Simulation summary

HSE06 gives a Ge atom (bonded to 3 Si at 2.38 to 2.44 Å; 2.1 Å from the defect's centre; 3.1 Å into the Si0.75Ge0.25 from the Si0.75Ge0.25/SiO2 interface at the channel's upper face) at a Si vacancy (charge -2; 1.7 Å into the Si0.75Ge0.25 from the Si0.75Ge0.25/SiO2 interface at the channel's upper face) in a stack of HfO2/SiO2 on Si0.75Ge0.25(001) strained to Si (remark: one small model of the interface; the alloy is an ordered stand-in; atoms move off their sites) a ground-state Ge partial charge from intrinsic atomic orbitals of -0.32 e.

HSE06 gives a Se-for-O substitution in c-In$_{2}$O$_{3}$ (total spin moment of 1 μB in the +1 charge state and 0 μB in the 0 charge state) (remark: one charge is never the lowest (negative U); the host also self-traps holes; such energies were too low in their lab check) a vertical transition energy for radiative hole capture, initial charge state 0 of 0.48 eV.

PBEsol predicts that a free-standing 1.13 nm thick (111) film of Pt (space group Fm-3m) (5 atomic layers, with 7.5 H atoms/nm² adsorbed in an ordered layer on the top face, 300 K, current along [1-21]) (remark: not checked against measurements) has a ballistic conductance normalised to width of 25.2 G₀/nm, a ballistic conductance per unit area of 1.73 ×10¹⁵ S/m², a conductance per unit cross section relative to bulk in the ballistic limit of 0.798, a σ/σ$_{bulk}$ (same constant τ) of 0.560 and a ballistic conductance relative to the clean film along the same crystal direction of 0.920.

r²SCAN-D4/SMD//B3LYP-D4 gives the aqueous cleavage of the Si-Ge bond of Si(OH)3-Ge(SiH3)3 (a cluster model of SiGe) by OH⁻ (3 further explicit waters, etchant at 1 mol/L, associative path) (remark: this method missed its lab check; ωB97M-V's barriers for Ge and SiGe are far above those from measured etch rates) a Δ‡G at 25 °C (greatest increase from the reactants or any preceding local minimum) of 59.7 kJ/mol and a common logarithm of the transition-state theory (TST) rate per bond per second in 1 molar etchant at 25 °C of 2.3.

HSE06 band edges on the r²SCAN+rVV10 line-up predicts that ferroelectric t-PbTiO$_{3}$(001) (P4mm) between (001)-oriented platinum plates with no voltage across them (17 cation layers with TiO$_{2}$ termination, fcc Pt coherently strained to the film in-plane, ideal abrupt interfaces, single domain, full Al substitution of the outermost cation plane at the top interface, polarization directed away from the bottom interface) (remark: this method missed its lab check; carriers spilled into the film in r2SCAN+rVV10, so barriers and fields reflect a pinned band edge, not the interface) has an electron barrier Φ$_{e}$ at the interface with negative bound polarization charge of 1.25 eV, an electron Schottky barrier height with polarization pointing toward the interface of 0.34 eV, a Φ$_{p}$ (P pointing away from the interface) of 1.66 eV and an E$_{F}$ − E$_{V}$ at the interface that the polarisation points towards of 2.57 eV.

collision-limit rate theory on PBE0-D3(BJ)//ωB97X-D3(BJ) predicts that gas-phase ligand exchange between WOF$_{4}$ and Al(CH$_{3}$)$_{2}$Cl to form WOClF$_{3}$ and Al(CH$_{3}$)$_{2}$F (remark: not checked against measurements; no saddle was found, and the real rate may be far lower; a second search found a slower path, over a saddle) has a log10 k$_{∞}$ at 100 °C (upper limit, k$_{∞}$ in cm³ molecule⁻¹ s⁻¹) of -9.7, a log10 k$_{∞}$ at 200 °C (upper limit, k$_{∞}$ in cm³ molecule⁻¹ s⁻¹) of -9.6, a log10 k$_{∞}$ at 300 °C (upper limit, k$_{∞}$ in cm³ molecule⁻¹ s⁻¹) of -9.6 and a log10 k$_{∞}$ at 400 °C (upper limit, k$_{∞}$ in cm³ molecule⁻¹ s⁻¹) of -9.6.

HSE06 gives a complex of a P-for-Si substitution and an As-for-Si substitution in 4H-SiC (lowest-energy configuration for each charge state) (remark: the pair may not be bound; its two charges lie on unlike sites or axes; not checked against measurements) a transition level ε(2+/0) measured from the VBM of 2.83 eV, a pressure coefficient of the (+2/0) charge transition level with respect to the valence band edge of 18 meV/GPa and a d[E$_{C}$ − ε(+2/0)]/dP of -16 meV/GPa.

HSE06 gives a S-for-As substitution in InAl$_{3}$As$_{4}$ (space group P$\bar{4}$3m) (ordered alloy) (remark: a charge may not be stable; a further charge may be stable; this method missed its lab check) a highest stable defect charge state of 1 e and a lowest stable charge state q of -1 e.

rev-vdW-DF2 predicts that the band of the rock of CH3 bonded to N (the 3rd highest in wavenumber of 4 such; 5 modes per cell) at the reacting site after the step O-SiMe3* + SiH(NMe2)3 → O-SiH(NMe2)2* + SiMe3(NMe2) (earlier: SiMe3(NMe2) binds at O-H and loses NMe2 as HNMe2) on Q³ α-cristobalite SiO$_{2}$(101) surface (4.9 SiOH nm⁻²) (lateral cell size 1.6 nm²) (remark: such values missed their lab check in r2SCAN+rVV10; the product may have lower forms) has an intensity-weighted mean harmonic frequency of 1108 cm-1.

HSE06-D3(BJ)//r²SCAN+rVV10 gives the reaction O-H* + Cu(acac)2 → O-Cu(acac)* + Hacac (first ligand exchange) on hydroxylated α-Al2O3(0001), with 15.3 bridging OH per nm² (1.37 nm² cell) (remark: r2SCAN+rVV10 missed its lab check on barriers; a lower path may exist; the saddle may be that of another motion) a forward reaction barrier from the adsorbed state of 1.56 eV, a transition-state energy relative to the separated reactants of -0.48 eV, a backward barrier from the adsorbed products of 0.33 eV and an overall reaction barrier, maximum energy rise from any state to a subsequent state, including product desorption of 2.22 eV.

rev-vdW-DF2 gives the surface reaction Ta(NH$_{2}$)I$_{5}$(a) → Ta(NH$_{2}$)I$_{4}$(a) + I(a) on the N termination of ε-TaN(10$\bar{1}$1) (remark: this method missed its lab check; no saddle, as the path falls straight to the products) an E$_{a}$ along the proposed path (from the adsorbed reactant) of 0.03 eV.

HSE06 ΔSCF predicts that an In atom (bonded to 5 O at 2.04 to 2.35 Å; 2.5 Å from the defect's centre; 4.5 Å into the amorphous InGaZnO4 from the interface) at C on O's site with added H (charge +5; 5.2 Å into the amorphous InGaZnO4 from the interface) in a stack of amorphous SiO$_{2}$/amorphous InGaZnO$_{4}$ heterostructure (remark: atoms' shifts narrowly missed their lab check; one small model of the interface; includes a wider rearrangement of the stack; an unsure alignment; atoms move off their sites) has an In 3d XPS peak shift toward higher binding energy from the average position inside the amorphous InGaZnO$_{4}$ before the defect is introduced of 0.74 eV.

LC-ωPBE-D3(BJ)/SMD//B3LYP-D4 with no outer waters gives C$_{2}$H$_{3}$O$_{2}$⁻ binding to [Rh(H$_{2}$O)$_{6}$]³⁺ in water (giving [Rh(C$_{2}$H$_{3}$O$_{2}$)(H$_{2}$O)$_{5}$]²⁺ + H$_{2}$O) (ligand, in any protonation state: acetate) (remark: the same calculation in ωB97M-V/SMD missed its lab check; the method's mean absolute error on like measurements is 10.4 log units) a log10 of the complex formation constant at 25 °C of 17.6.

RPBE//r²SCAN+rVV10 gives the reaction AsH2C(CH3)3(g) → AsHC(CH3)3* + H* (dissociative adsorption; AsHC(CH3)3 goes to the Ga atom and H to the P atom) at two bonded surface atoms (bare Ga and bare P) on clean GaP(110) (1.25 nm² cell) (remark: r2SCAN+rVV10 missed its lab check on barriers) a barrier height ΔE‡ referenced to the adsorbed reactant state of 1.00 eV, a transition-state energy relative to the separated reactants of 0.88 eV and an activation energy of the backward reaction of 1.06 eV.

HSE06 gives La on Hf's site in HfO2 (space group Pca21) (net spin 2 μB at charge +1 and 1 μB at charge 0, in a metastable form at charge 0) (remark: the same atoms are lower as another defect) a ΔQ (+1/0) of 3.15 amu^½ Å and a max. atomic displacement, +1/0 of 0.21 Å.

r²SCAN+rVV10 predicts that gallium-doped Hf$_{0.5}$Zr$_{0.5}$O$_{2}$, antipolar orthorhombic phase (Pbca), 12.5% of cation sites doped, 3.12% of oxygen sites vacant as compensation (epitaxially strained to the (001) plane of the polar phase at +2% biaxial strain, in its own lowest-energy orientation, single Hf$_{14}$Zr$_{14}$Ga$_{4}$O$_{62}$ SQS) (remark: not checked against measurements; the polar phase is strongly distorted) has an energy relative to the polar orthorhombic Pca2_1 film of 30.1 meV per formula unit.

ωB97M-V//ωB97X-D3(BJ) gives the gas-phase reaction Ru(CH2CHCH2)2(cod) + AlCl3 → Ru(CH2CHCH2)Cl(cod) + Al(CH2CHCH2)Cl2 (cod: 1,5-cyclooctadiene) (remark: not checked against measurements) a reaction enthalpy ΔH$_{r}$ (298 K) of 126.9 kJ/mol, a Gibbs free energy of the products relative to the reactants at 100 °C and 1 bar of 104.5 kJ/mol, a Gibbs free energy of the products relative to the reactants at 200 °C and 1 bar of 99.2 kJ/mol, a Gibbs free energy of the products relative to the reactants at 300 °C and 1 bar of 94.0 kJ/mol and a Gibbs free energy of the products relative to the reactants at 400 °C and 1 bar of 88.8 kJ/mol.

transition-state theory with Eckart tunneling on r²SCAN-D4//ωB97X-D3(BJ) predicts that the gas-phase protolysis Ru(dmpd)2 + HI → Ru(dmpd)I + Hdmpd (Hdmpd: 2,4-dimethyl-1,3-pentadiene, dmpd: 2,4-dimethylpentadienyl) (remark: the same calculation in ωB97M-V missed its lab check on rates) has a decadic logarithm of the reaction rate constant in cm³ per molecule per second at 100 °C in the high-pressure limit of -14.1, a decadic logarithm of the reaction rate constant in cm³ per molecule per second at 200 °C in the high-pressure limit of -14.0, a decadic logarithm of the reaction rate constant in cm³ per molecule per second at 300 °C in the high-pressure limit of -14.0 and a decadic logarithm of the reaction rate constant in cm³ per molecule per second at 400 °C in the high-pressure limit of -14.0.

r2SCAN gives a Zn atom (bonded to 4 O at 1.93 to 2.16 Å) in amorphous In-Ga-Zn oxide (In:Ga:Zn = 2:1:3) (defect-free, quenched sample 4) (remark: such values missed their lab check; a learned potential made the glass) a C_Q(⁶⁷Zn) of 22.1 MHz and a η$_{Q}$ of 0.55.

DD-r²SCAN gives a vacancy of N next to interstitial H in beta-Si3N4 (space group P63/m) (on the N site with 3 Si neighbours at a mean 1.74 Å, net spin 1 μB at charge -1 and 0 μB at charge -2, in a metastable form at charge -1) (remark: one charge is never the lowest (negative U); such values missed their lab check) a vertical PL energy, conduction band electron captured by the defect at q = -1 of 1.84 eV, an optical ionization energy (vertical) for electron detrapping from charge -2 of 4.02 eV, a vertical transition energy for radiative hole capture, initial charge state -2 of 2.93 eV and an E$_{abs}$ for hole photoemission to the valence band from q = -1 (vertical) of 5.11 eV.

r²SCAN+rVV10 predicts that the band of the rock of CH3 bonded to N (the highest in wavenumber of 3 such; one mode per cell) at the reacting site before the step SiMe3* → SiMe2* + Me* (earlier: SiMe3(NMe2) dissociates at its bond to NMe2) on clean Ru(0001) (lateral cell size 1.0 nm²) has a contribution of the assigned motion to the band of 74 %.

r²SCAN+rVV10 gives the ligand transfer F* + SnCl4 → Cl* + SnFCl3, which hands Cl to a top Mg atom (originally bonded to 5 F) on (110)-oriented MgF$_{2}$ surface (lateral cell area of 1.58 nm²) (remark: not checked against measurements; the product has a lower form) a ΔE (separated reactants → separated products) of 1.50 eV and an energy of the desorbed gaseous product relative to its adsorbed state of 2.52 eV.

HSE06 on r²SCAN geometries gives a Ga atom (bonded to 4 O at 1.79 to 1.89 Å) (the higher in coupling of 2 such) in amorphous Ga$_{2}$O$_{3}$ (defect-free quenched configuration #6) (remark: such values missed their lab check; a learned potential made the glass) a gallium-71 quadrupolar coupling C_Q of 12.3 MHz.

optB86b-vdW on r²SCAN geometries predicts that solute V atoms in TiSi (space group Pnma) (chemical potentials bounded by the elemental phases or spontaneous vacancy formation, competing compounds not considered) (remark: the same calculation in r2SCAN missed its lab check) has an activation energy for Ti-vacancy-mediated diffusion at equilibrium under Ti-rich conditions, referenced to the most stable site of 6.47 eV and an equilibrium activation energy for diffusion by the Ti vacancy mechanism, relative to its most stable site (Si-rich limit) of 4.92 eV.

TASK predicts that C substituting for O, with H added, near the a-Al$_{2}$O$_{3}$/a-InGa$_{3}$Zn$_{2}$O$_{8}$ interface (d$_{int}$ = 1.8 Å (in a-InGa$_{3}$Zn$_{2}$O$_{8}$, from interface #1)) (remark: one site in one model; a metastable level in HSE06; the passivant doesn't stay bonded at the defect; includes a wider rearrangement of the stack; an unsure charge correction; its depth differs with its charge; the same calculation in HSE06 missed its lab check) has an E(+4/+3) − E$_{V}$, with E$_{V}$ of amorphous InGa$_{3}$Zn$_{2}$O$_{8}$ of 1.42 eV.

PBE0-D3(BJ)/SMD//B3LYP-D4 gives the aqueous cleavage of the Si-O bond of SiF3-OSiH3 (a cluster model of SiO2) by HF2⁻ (4 further explicit waters, etchant at 1 mol/L, a second alternative to the lowest path found, associative path) (remark: this method missed its lab check; rough, as a constrained structure stands in for a saddle) a Δ‡G at 25 °C (greatest increase from the reactants or any preceding local minimum) of 36.4 kJ/mol.

r²SCAN+rVV10 predicts that aniline adsorbed on Cu(100), with half a layer of Cl in fourfold hollows (c(2×2)) (non-dissociative adsorption, θ = 0.99 nm⁻²) has an adsorbate charge state from Bader charge analysis (net charge, electron gain negative) of 0.13 e and a ΔWF on adsorption of -0.09 eV.

DD-PBE0 on HSE06 geometries gives Be on B's site next to Si on B's site in h-BN (space group P63/mmc) (at the measured lattice, charge +1, spin 1/2, about C1 symmetry, nucleus: B with 3 N at 1.42 to 1.46 Å, 1.46 Å from the atom with the most spin) a ¹¹B Fermi contact term A$_{iso}$ of -19.7 MHz, an axial part b of the boron-11 hyperfine tensor (where A∥ = a + 2b) of 3.15 MHz, a boron-11 quadrupole coupling constant (QCC) of 3.72 MHz and a spin-up minus spin-down electron count in the atom's Voronoi cell of -0.014 electrons.

r²SCAN + harmonic transition-state theory predicts that C migration by the interstitial mechanism in NbN (space group P-6m2) (at rest C takes a site of N and pushes that atom out, in the slowest direction, along [001]) (remark: not checked against measurements; most of the impurity would be trapped at vacancies, so a measured diffusivity would be lower) has a log10 of the diffusion coefficient in m²/s at 100 °C of -45.3, a log10 of the diffusion coefficient in m²/s at 400 °C of -28.3, a log10 of the diffusion coefficient in m²/s at 800 °C of -20.3, a diffusion E$_{a}$ (local Arrhenius slope, 400 °C) of 2.84 eV and a log₁₀[D₀/(m² s⁻¹)] at 400 °C of -7.0.

r2SCAN gives a complex of an interstitial H atom and a Li-for-Zn substitution in zinc-blende ZnSe (space group F$\bar{4}$3m) (charge 0, C3v symmetry, local vibrational mode: the 3rd highest of 3, a bend or wag of H across its bond to Se, 2-fold degenerate) (remark: the cell may be too small; less sure, as it changed much with one k-point) a harmonic vibrational wavenumber of 401 cm-1, a harmonic vibrational frequency of the deuterated defect (H → D) of 298 cm-1 and a harmonic wavenumber ν̃ of the ⁶Li-labeled defect (⁶Li replacing ⁷Li) of 402 cm-1.

PBEsol predicts that the band of the scissor of SH2 bonded to Zn (2 modes per cell) at the reacting site after the step S-H* + HfCl4 → S-HfCl3* + HCl on H$_{2}$S/zb-ZnS(110) (one molecule per top-layer Zn, 1/3 dissociated into SH and H) (lateral cell size 1.2 nm²) (remark: the product may have lower forms) has an intensity-weighted mean harmonic frequency of 1087 cm-1.

r2SCAN gives N on O's site with added H near the interface of amorphous HfO2 on amorphous In2O3 (2.3 Å into the amorphous In2O3 from interface 1) (remark: one site in one model; includes a wider rearrangement of the stack; the passivant doesn't stay bonded at the defect; its depth differs with its charge; not checked against measurements) a ΔE$_{pass}$ relative to H$_{2}$ molecules, E$_{F}$ at mid-gap of a-In$_{2}$O$_{3}$ (negative = exothermic) of -2.06 eV.